Simulation summary

* La3B2N4 in No. 71: linear response in r2SCAN λ 0.20
* La3As2Se in Immm: linear response in r2SCAN λ 0.21
* Ti4ZnGa5 in P4/m: linear response in r2SCAN λ 0.30
* Sc5ZrN6 in No. 12: linear response in r2SCAN λ 0.23
* Nb4ZnSi in P4/mcc: linear response in PBEsol λ 0.57
* YCoGa3Ge in Cmcm: linear response in r2SCAN λ 0.34
* CaGaN in No. 129: linear response in r2SCAN λ 0.29
* LiBa4Ag3 in No. 25: linear response in r2SCAN λ 0.37
* Sc4Ni2InSi4 in No. 12: linear response in r2SCAN λ 0.23
* Y3AsSe2 in No. 71: linear response in PBEsol λ 0.38
* ZrRhCu in No. 62: linear response in r2SCAN λ 0.45
* TbCd3 in P63/mmc: linear response in r2SCAN λ 0.42